Task: estimate the r2SCAN+rVV10 result for Rb2CaSnTe4 (#121).
Answer: density 4.67 g/cm³, energy above competing phases 29 meV/atom and cohesive energy 3.26 eV/atom

Q: What does r2SCAN meta-GGA give for Ca4YScN4 (P3m1)?
A: The bulk modulus is 59 GPa.

Q: What does r2SCAN meta-GGA give for SrRhAl4Si2 (#123)?
A: The highest vibration at Γ, without the longitudinal shift is 423 cm⁻¹.

Q: What does Boltzmann equation in r2SCAN+rVV10 give for ordered Mg0.2Zn0.8S (#82) (temperature: 300)?
A: The mean lattice thermal conductivity at 300 K by the Boltzmann equation in r2SCAN is 21.29 W/(m K), the lattice thermal conductivity in r2SCAN with dispersion forces at 300 K in the worst direction is 20.5 W/(m K), the ratio of the best direction's lattice thermal conductivity to the worst's at 300 K by the Boltzmann equation in r2SCAN is 1.06, the mean width of the phonons, as a share of their frequency, at 300 K by the Boltzmann equation in r2SCAN is 1.46 % and the share of the lattice thermal conductivity that is tunnelling between modes at 300 K by the Boltzmann equation in r2SCAN is 0.78 %.

Q: What does r2SCAN+U, with HSE06's ε∞ give for Li2CuTiO4 (#12)?
A: The static permittivity is 38.0.

Q: What does Boltzmann equation in r2SCAN give for GaAl3O6 (Pna21)?
A: The share of the lattice thermal conductivity that is tunnelling between modes at 300 K by the Boltzmann equation in r2SCAN is 12.72 %, the ratio of the best direction's lattice thermal conductivity to the worst's at 300 K by the Boltzmann equation in r2SCAN is 1.26, the lattice thermal conductivity in its worst direction at 300 K by the Boltzmann equation in r2SCAN is 6.06 W/(m K), the mean width of the phonons, as a share of their frequency, at 300 K by the Boltzmann equation in r2SCAN is 1.42 %, the mean lattice thermal conductivity at 300 K by the Boltzmann equation in r2SCAN is 6.59 W/(m K) and the mean lattice thermal conductivity in r2SCAN at 300 K in grains of 20 nm is 3.1 W/(m K).

Q: What does r2SCAN meta-GGA give for RbB2AsO6 (R-3)?
A: The shear modulus is 45 GPa and the Young's modulus is 112 GPa.

Task: estimate the phonons at Γ and the response to a field (r2SCAN) result for ordered ZnSb1.5As0.5 (#76) (temperature: 900, bands: hse06, carriers: electrons, doping: 19).
Answer: static permittivity, as AMSET was given it 13.9 and polar phonon's effective energy 20 meV

Task: estimate the r2SCAN+rVV10 result for RbPrS2 (#166).
Answer: energy of formation -2.12 eV/atom

Q: What does r2SCAN meta-GGA give for NaCa2AlSe4 (#31)?
A: The energy of formation is -1.72 eV/atom.

Task: estimate the HSE06 hybrid DFT result for CaP4 (#14).
Answer: computed band gap 1.09 eV

Q: What does r2SCAN+rVV10 give for In4As2Se9 (#157)?
A: The energy of formation is -0.48 eV/atom.

Q: What does r2SCAN meta-GGA give for Dy4CrMn3BeB15 (#6)?
A: The shear modulus is 192 GPa and the Young's modulus is 429 GPa.

Task: estimate the HSE06+D3 result for WMo3Se2S6 (R3m).
Answer: energy of formation -0.88 eV/atom

Q: What does r2SCAN+D4 give for TaSi2P4 (0001) (#160)?
A: The work function is 5.41 eV.

Q: What does Meep, on r2SCAN+rVV10 with the gap of HSE06 give for AgInTeSe (#9)?
A: The wire-grid extinction ratio at 248 nm is 61.3 dB and the wire-grid transmittance at 248 nm is 41 %.

Q: What does r2SCAN meta-GGA give for Sr2Ti2O5 (#131) (wavelength: 633, thickness: 10)?
A: The redness a* is 3, the yellowness b* is -12, the chroma C* is 12, the share of sunlight that a flat surface absorbs is 68 %, the transmittance of daylight through a film 10 nm thick is 94 % and the width of the hyperbolic range of photon energy is 0.51 eV.

Q: What does BSE on r2SCAN give for (NO)(BF4) (#62)?
A: The linear dichroism of the O K edge is 11.92 Mb and the depth of the O K edge's first peak under the conduction band by the Bethe-Salpeter equation is 8.2 eV.

Task: estimate the r2SCAN meta-GGA result for Zr4O5N (#111).
Answer: volume 11.3 Å³/atom

Q: What does r2SCAN, from the optical spectrum give for Er10Pb4C3 (I4/mmm)?
A: The plasma energy of the free electrons is 2.09 eV.

Q: What does r2SCAN meta-GGA give for TiPd5Hg2 (Immm)?
A: The bulk modulus is 158 GPa.

Q: What does r2SCAN+rVV10 give for Li2TaNbO4 (#51)?
A: The density is 7.59 g/cm³, the energy above competing phases is 56 meV/atom and the cohesive energy is 6.31 eV/atom.

Q: What does r2SCAN meta-GGA give for RbMn4O8 (#11)?
A: The bulk modulus is 132 GPa.

Task: estimate the r2SCAN meta-GGA result for ErBiO4 (#13).
Answer: bulk modulus 145 GPa